Calculated properties

PET-OMat-S (machine-learned potential) run on Na2KPS4 (I-42m, #121) (remark: without LO-TO splitting) finished: highest-frequency Γ mode without LO–TO splitting = 516 cm-1
RPA@r2SCAN run on NiCu4Sn (F-43m) (remark: doubtful: it includes the strain energy of another functional's geometry) finished: E_f = 0.1 eV atom⁻¹